DFT results

scheelite-type sodium bismuth double tungstate [I-4, #82] | r²SCAN with spin-orbit coupling | r²SCAN spin-splitting energy ΔE at the VBM: 55 meV | r2SCAN spin splitting at the conduction band minimum: 237 meV | r2SCAN VBM valley splitting: 55 meV
BrCl3Pb2 [C2/m, #12] | r²SCAN with spin-orbit coupling | r²SCAN spin-splitting energy ΔE at the VBM: 0.000 meV | linear-in-k spin-splitting parameter of the valence band edge from r²SCAN: 0.00 eV Å | Rashba contribution to the spin texture at the valence band edge (r2SCAN): 0.00 % | r2SCAN spin splitting at the conduction band minimum: 0.000 meV | coefficient of the k-linear term in the conduction-band-edge spin splitting calculated with r2SCAN: 0.00 eV Å